PBEsol predicts that Ge atom migration along the coincidence-matched Ir(111)/TiN(111) heterointerface with Ti-terminated TiN (periodic interface cell with 16:13 surface cells, 13.9° between the lattices, TiN strain 0.8% × 0.8%) (remark: the same calculation in r2SCAN missed its lab check; an idealized interface; metastable, as the host can rebuild around the defect) has an E(Ge_Ir + V_Ir pair) − E(most stable Ge state there) of 1.16 eV.